[TASK] V_O with added S near the a-HfO2/a-InGa3Zn2O8 interface, 0.7 angstroms inside the InGa3Zn2O8 (amorphous) from interface 1 (remark: one site in one model; includes a wider rearrangement of the stack; the same calculation in HSE06 missed its lab check): (+4/0) charge transition level above the a-InGa3Zn2O8 VBM = 1.48 eV
[TASK] hydrogen interstitial close to the amorphous Al2O3/amorphous InGa3Zn2O8 interface, within amorphous Al2O3, 2.4 Å off interface 2, attached to 1 O in charge state q = +1, to 2 Al in charge state q = -1 (remark: one site in one model; one charge is only metastable; the same calculation in HSE06 missed its lab check): (+1/0) charge transition level above the a-InGa3Zn2O8 VBM = 5.03 eV, (+1/-1) charge transition level above the a-InGa3Zn2O8 VBM = 3.21 eV